antimony arsenide (C2/m) was studied in r2SCAN+rVV10, where its magnitude of the As quadrupole coupling constant equals 67.9 MHz and its max. NQR freq. (As) equals 35.4 MHz. Within r²SCAN, Ga4Ir3Ru (I4/mmm) is found to have a magnitude of the Ga quadrupole coupling constant of 1.13 MHz and a max. NQR freq. (Ga) of 0.577 MHz. Within r2SCAN+rVV10, RbAcMnSe3 (P21/m) is found to have a magnitude of the Mn quadrupole coupling constant of 24.3 MHz, a max. NQR freq. (Mn) of 6.89 MHz, a main component Vzz of the EFG tensor at Ac of 18.0 ×10²¹ V/m² and a (Vxx − Vyy)/Vzz at the Ac site of 0.01. GaZn2RuBa (P4/mmm) was studied in r²SCAN, where its magnitude of the Ru quadrupole coupling constant equals 4.76 MHz, its max. NQR freq. (Ru) equals 1.43 MHz, its main component Vzz of the EFG tensor at Zn equals -11.8 ×10²¹ V/m², its (Vxx − Vyy)/Vzz at the Zn site equals 0.09, its magnitude of the Zn quadrupole coupling constant equals 34.9 MHz and its max. NQR freq. (Zn) equals 10.4 MHz. Sn3Zn3Sr (R-3m) was studied in r²SCAN, where its magnitude of the Zn quadrupole coupling constant equals 7.32 MHz, its max. NQR freq. (Zn) equals 2.15 MHz, its main component Vzz of the EFG tensor at Sn equals 16.2 ×10²¹ V/m² and its (Vxx − Vyy)/Vzz at the Sn site equals 0.60. Within r²SCAN, GaAuBaGe2 (I-4m2) is found to have a magnitude of the Ga quadrupole coupling constant of 26.7 MHz, a max. NQR freq. (Ga) of 13.3 MHz, a main component Vzz of the EFG tensor at Ge of -4.84 ×10²¹ V/m², a (Vxx − Vyy)/Vzz at the Ge site of 0.65, a magnitude of the Ge quadrupole coupling constant of 22.9 MHz and a max. NQR freq. (Ge) of 3.69 MHz. Nb2BaLi2O7 (C2/m) was studied in r²SCAN, where its magnitude of the Ba quadrupole coupling constant equals 8.59 MHz, its max. NQR freq. (Ba) equals 4.43 MHz, its main component Vzz of the EFG tensor at Nb equals -4.88 ×10²¹ V/m², its (Vxx − Vyy)/Vzz at the Nb site equals 0.21, its magnitude of the Nb quadrupole coupling constant equals 37.8 MHz and its max. NQR freq. (Nb) equals 6.27 MHz. Within r²SCAN, Ga4Co4Ca3 (I-43m) is found to have a magnitude of the Co quadrupole coupling constant of 16.9 MHz, a max. NQR freq. (Co) of 3.57 MHz, a main component Vzz of the EFG tensor at Ga of -10.6 ×10²¹ V/m², a (Vxx − Vyy)/Vzz at the Ga site of 0.03, a magnitude of the Ga quadrupole coupling constant of 43.7 MHz and a max. NQR freq. (Ga) of 21.8 MHz. Within r²SCAN, Pt2LiK2O6 (C2/m) is found to have a magnitude of the Li quadrupole coupling constant of 0.064 MHz and a max. NQR freq. (Li) of 0.036 MHz. VNbMg2O6 (R3) was studied in r2SCAN+U, where its magnitude of the V quadrupole coupling constant equals 10.1 MHz and its max. NQR freq. (V) equals 2.15 MHz. BiAg2BaAs (P4/nmm) was studied in r2SCAN+rVV10, where its magnitude of the Bi quadrupole coupling constant equals 581 MHz, its max. NQR freq. (Bi) equals 96.8 MHz, its main component Vzz of the EFG tensor at As equals 5.06 ×10²¹ V/m², its (Vxx − Vyy)/Vzz at the As site equals 0.00, its magnitude of the As quadrupole coupling constant equals 38.1 MHz and its max. NQR freq. (As) equals 19.0 MHz. Within r²SCAN, Al2ZnCa2 (Immm) is found to have a magnitude of the Zn quadrupole coupling constant of 11.9 MHz, a max. NQR freq. (Zn) of 3.55 MHz, a main component Vzz of the EFG tensor at Al of 0.75 ×10²¹ V/m², a (Vxx − Vyy)/Vzz at the Al site of 0.46, a magnitude of the Al quadrupole coupling constant of 2.66 MHz and a max. NQR freq. (Al) of 0.769 MHz. Within r²SCAN, Mo2KRb3O8 (P-3m1) is found to have a magnitude of the Mo quadrupole coupling constant of 2.09 MHz and a max. NQR freq. (Mo) of 0.626 MHz. Ag2NaRbCl4 (I222) was studied in r2SCAN+rVV10, where its magnitude of the Cl quadrupole coupling constant equals 20.3 MHz and its max. NQR freq. (Cl) equals 10.2 MHz. Within r²SCAN, VTi2S4 (C2/m) is found to have a magnitude of the V quadrupole coupling constant of 1.29 MHz and a max. NQR freq. (V) of 0.257 MHz. Within r²SCAN, Ru2DyGe2 (I4/mmm) is found to have a magnitude of the Ge quadrupole coupling constant of 32.0 MHz and a max. NQR freq. (Ge) of 5.34 MHz.